Calculated properties

HSE06 ΔSCF on r2SCAN+rVV10 geometries run on amorphous Al2O3 with 7.2 OH groups/nm², O atom (in CH2O; bonded to C, and to Al of the surface) of reacted HCHO (turned into CH3O2 (with OH from the slab, on Al)), 0.90 nm⁻² coverage (remark: not checked against measurements; one small patch, and a learned potential made the glass; the surface is metastable, as it has a lower form; other products may be lower) finished: chemical shift ΔEb of the oxygen 1s binding energy relative to oxygen bonded to carbon in HCHO vapour = -3.11 eV
PBE0-D3(BJ) run on gas-phase reaction AuF → Au + F (remark: not checked against measurements) finished: enthalpy of bond dissociation at 298 K = 282.3 kJ mol⁻¹, entropy of reaction, ΔS_rxn (T = 298 K, P = 1 bar) = 97 J/(mol K)
r2SCAN+rVV10 run on 0.25 ML O(hcp)/Ru(0001)-(2×2), C atom (bonded to 3 H and C; 5.5 Å above the adsorbate-free surface's top heavy atom; one of 3 alike) of intact adsorbed Si(OEt)4, 0.99 nm⁻² coverage finished: C-H bond distance = 1.09 Å, d_C-C = 1.51 Å
LAK on r2SCAN geometries run on amorphous InGaZnO4 of low density (5.24 g/cm³), Ga atom (bonded to 4 O; 3.34 Å from the defect) at interstitial H (charge -1; as H on metal; nearest metals Zn at 1.6 Å, In at 2.0 Å, Ga at 2.9 Å, Ga at 3.1 Å and In at 3.3 Å) (remark: such values missed their lab check; a learned potential made the glass; usually not the lowest form at this charge) finished: ⁷¹Ga quadrupolar coupling constant C_Q = -19.5 MHz
r²SCAN run on h-BN (P6_3/mmc, No. 194), boron vacancy neighboring an interstitial hydrogen atom, at the measured lattice, charge 0, Cs symmetry, local vibrational mode: the only one, mainly a stretch of N-H finished: fraction of the mode's kinetic energy localized on the defect's H atom = 0.93, fractional contribution to the kinetic energy of the mode from one nitrogen atom located 1.02 Å from the defect hydrogen = 0.07, vibration angle of the defect's H atom with respect to the c-axis = 88 degrees
r2SCAN+rVV10 run on adsorbate-free Rh(111), C atom (in C2H5Zn; bonded to 2 H, C and Zn) of reacted ZnEt2 (split into C2H5Zn (on Rh) and C2H5 (on Rh)), 1.01 nm⁻² coverage (remark: other products may be lower) finished: C-H bond distance = 1.09 Å, d_C-C = 1.52 Å, C-Zn bond distance = 1.96 Å, height relative to the topmost heavy atom of the surface before adsorption = 4.0 Å
transition-state theory with Eckart tunneling on ωB97M-V//ωB97X-D3(BJ) run on gas-phase insertion reaction of SiCl2 with BBr3 giving BBr2SiBrCl2 (remark: this method missed its lab check on rates; overstated, as the saddle lies below the reactants; may be far slower at low pressure) finished: log10 of the per-collision reaction probability at 100 °C in the high-pressure limit = -4.7, log10 of the per-collision reaction probability at 200 °C in the high-pressure limit = -4.8, log10 of the per-collision reaction probability at 300 °C in the high-pressure limit = -4.9, log10 of the per-collision reaction probability at 400 °C in the high-pressure limit = -4.9
HSE06 run on β-Si3N4, rhenium atom occupying a silicon lattice site, using elemental reference phases for the atomic chemical potentials (remark: a hybrid suits this metal reservoir poorly; not checked against measurements) finished: formation energy with the Fermi level at midgap = 6.09 eV, preferred defect charge q with the electron chemical potential at mid-gap = 0.00 e, formation energy E_f of the defect with charge +2 for a Fermi level at the top of the valence band = 3.15 eV, formation energy E_f of the defect with charge +1 for a Fermi level at the top of the valence band = 3.93 eV, formation energy E_f of the defect with charge 0 for a Fermi level at the top of the valence band = 6.09 eV, formation energy E_f of the defect with charge -1 for a Fermi level at the top of the valence band = 9.56 eV
r²SCAN run on amorphous In-Ga-Zn oxide (In:Ga:Zn = 10:1:1), O atom (bonded to 3 In; 2.74 Å from the defect) at an O vacancy holding one H (charge +1; as H on metal; the missing O was bonded to 3 In; nearest metals In at 2.0 Å, In at 2.3 Å, In at 2.4 Å, In at 3.1 Å and In at 3.6 Å) (remark: such values missed their lab check; a learned potential made the glass) finished: ¹⁷O quadrupolar coupling constant C_Q = 5.66 MHz, asymmetry ηQ of the quadrupole coupling tensor = 0.58
HISS run on an O vacancy near the interface of amorphous Al2O3 on ZnO(11-20), 0.5 Å into the amorphous Al2O3 from interface 1, total charge +2, reaction: H in the O vacancy + H on a nearby anion → the vacancy + H2 (remark: one path at one site in one model; the products have a lower arrangement; not checked against measurements) finished: Ea,rev = 0.36 eV, ΔE = E_final − E_initial = 0.52 eV
HSE06 ΔSCF on r2SCAN+rVV10 geometries run on amorphous SiO2 with 4.1 OH per nm², C atom (in a molecule with no bond to the surface; bonded to 3 H and C; 0.7 Å below the adsorbate-free surface's top heavy atom; one of 2 alike) of intact adsorbed (3-aminopropyl)triethoxysilane, coverage 0.69 per nm² (remark: its lab check passed, but had no case like this; one small patch, and a learned potential made the glass; the surface is metastable, as it has a lower form) finished: C 1s XPS peak position on a binding-energy scale zeroed at the adsorbate-free surface's vacuum level and calibrated with one measured line = 290.21 eV
r2SCAN on r2SCAN+rVV10 geometries run on adsorbate-free Ir(111), O atom (in H2O; bonded to 2 H, and to Ir of the surface; donating an H bond to O) of reacted H2O2 (split into H2O (on Ir) and O (on Ir)), 0.98 nm⁻² coverage (remark: other products may be lower) finished: ground-state partial charge on O from Bader analysis = -1.21 e, Bader charge on core-ionised O, counting the hole's positive charge = -0.92 e, extra electrons in the adsorbate's Bader volumes with the core hole relative to the ground state (overestimate of charge transfer) = 0.46